DFT results

trigonal CuIr$_{2}$Mg$_{6}$ (P-3m1) by HSE06 → formation energy per atom -0.28 eV atom⁻¹
hexagonal AgCa$_{3}$ (P-6m2) by r²SCAN → formation energy per atom -0.06 eV atom⁻¹
orthorhombic ordered ZnS$_{0.4}$Te$_{0.6}$ (Imm2) by GGA-PBEsol → formation energy per atom -0.53 eV atom⁻¹
monoclinic SnCdPb$_{2}$Te$_{4}$ (P2/m) by BEEF-vdW → formation energy per atom -0.35 eV atom⁻¹
tetragonal Ga$_{6}$P$_{5}$As (P-4m2) by LDA (remark: doubtful: it includes the strain energy of another functional's geometry) → formation energy per atom -0.37 eV atom⁻¹
monoclinic MgCd$_{5}$S$_{6}$ (C2/m) by SevenNet-0 (machine-learned potential) → formation energy per atom -0.65 eV atom⁻¹
trigonal ordered W$_{1.5}$Mo$_{1.5}$AlC$_{2}$ (P3m1) by r²SCAN → formation energy per atom 0.03 eV atom⁻¹
rhombohedral CuCa$_{2}$B (R3m) by mBEEF (remark: doubtful: it includes the strain energy of another functional's geometry) → formation energy per atom 0.11 eV atom⁻¹